First-principles data

| compound | space group | functional | result |
|---|---|---|---|
| tetragonal Hg4CdTeSe4 | I-4m2 | r2SCAN+rVV10 | n(Te 5p) per atom summed over filled states 4.8; Te 5p-band center vs. EF (occupied states) -2.30 eV; n(Se 4p) per atom summed over filled states 5.0; Se 4p-band center vs. EF (occupied states) -2.61 eV |
| Y2Ni3Ge | P63/mmc | r2SCAN meta-GGA | n(Ge 4p) per atom summed over filled states 3.2; Ge 4p-band center vs. EF (occupied states) -3.44 eV |
| rhombohedral Ti5Sn2N3 | R-3m | r2SCAN meta-GGA | n(Ti 3d) per atom summed over filled states 2.7; Ti 3d-band center vs. EF (occupied states) -2.90 eV; n(Sn 5s) per atom summed over filled states 1.4; Sn 5s-band center vs. EF (occupied states) -8.14 eV; n(Sn 5p) per atom summed over filled states 2.9; Sn 5p-band center vs. EF (occupied states) -4.10 eV |
| trigonal RbPbInCl6 | P-31c | r2SCAN+rVV10 | n(Rb 4p) per atom summed over filled states 6.0; VBM-referenced center of mass of the occupied Rb 4p partial DOS -8.69 eV; n(Pb 6s) per atom summed over filled states 2.0; VBM-referenced center of mass of the occupied Pb 6s partial DOS -5.54 eV; n(Pb 6p) per atom summed over filled states 1.2; n(In 5s) per atom summed over filled states 0.8 |